Computed values

NdZn2 [Imma] / r2SCAN / electrons per atom (filled shells, Nd 5d) 2.8 / band centre from the Fermi level (filled shells, Nd 5d) -1.74 eV / electrons per atom (filled shells, Zn 3d) 9.9 / band centre from the Fermi level (filled shells, Zn 3d) -7.20 eV
Zr$_{2}$TiAgN [P4/mmm, No. 123] / r2SCAN / resistivity times mean free path along worst axis 24.0 ×10⁻¹⁶ Ω m²
Nb$_{2}$Cr [I4/mmm, No. 139] / r2SCAN / nearest neighbours (Nb–Cr) 2.68 Å
CrPd14In [P4/mmm] / r2SCAN / resistivity times mean free path along worst axis 10.6 ×10⁻¹⁶ Ω m² / spin polarisation of current 5 %
Y2IrIn [P4/mmm] / r2SCAN / unscreened plasma energy of free electrons 4.69 eV / least unscreened plasma energy over polarisations 4.07 eV / lowest plasmon 12.52 eV / plasmonic quality −ε1/ε2 at 633 nm 0.13 / sunlight absorbed by an opaque piece 43 % / daylight through a 10 nm film 32 %
SrYIn [P4/nmm, No. 129] / r2SCAN / elastic constant (C11) 51.3 GPa / elastic constant (C12) 11.8 GPa / elastic constant (C13) 28.5 GPa / elastic constant (C33) 51.1 GPa / elastic constant (C44) 14.4 GPa / elastic constant (C66) 23.6 GPa
Au$_{3}$InGaSn [P2$_{1}$/m, No. 11] / r2SCAN / field gradient Vzz (In) 4.77 ×10²¹ V/m² / field gradient's asymmetry (In) 0.78 / quadrupole coupling size (In) 89.0 MHz / highest NQR line (In) 14.1 MHz / field gradient Vzz (Ga) -3.05 ×10²¹ V/m² / field gradient's asymmetry (Ga) 0.68
KScF$_{4}$ [C2/m, No. 12] / r2SCAN / elastic constant (C11) 40.5 GPa / elastic constant (C12) 14.5 GPa / elastic constant (C13) 20.0 GPa / elastic constant (C22) 158 GPa / elastic constant (C23) 25.7 GPa / elastic constant (C33) 77.3 GPa
RbKAuAs [Ama2] / r2SCAN+rVV10 / mean Bader basin volume (Rb) 28.1 Å³ / mean Bader basin volume (K) 23.1 Å³ / mean Bader basin volume (Au) 32.7 Å³ / mean Bader basin volume (As) 37.3 Å³
TiNi15Sb4 [P4/mmm] / r2SCAN / magnetisation 0.038 T / spin polarisation at Fermi level 14 %
CrFe$_{2}$GaC [P4/mmm, No. 123] / r2SCAN / reflectance (450 nm) 43 % / reflectance (550 nm) 46 % / reflectance (633 nm) 50 % / reflectance (650 nm) 50 %
Mn$_{6}$CoRh [P4/mmm, No. 123] / r2SCAN / calculated band gap 0.0 eV